Compound & Space group & Case & Theory & Result \\
\hline
trigonal Sn2Si9C & P3m1 & neutral silicon-on-tin antisite (Si_{Sn}) (next to 3 C and 1 Si), cell size N_atoms = 36 & WC & density of states within about 0.4 eV of the Fermi energy 0.139 states/eV per atom \\
monoclinic Sc4SbTe3S & Cm & - & PET-OMat-S (machine-learned potential) & average volume per atom 26 A^3/atom \\
HfNb2Se6 & C2/m & - & r²SCAN+D3(BJ) & formation enthalpy -1.1 eV per atom \\
(010) triclinic NiY6Br10 surface & P-1 & d_slab = 8.1 Å & DFT-HSE06 & valence band maximum below the vacuum level 4.2 eV \\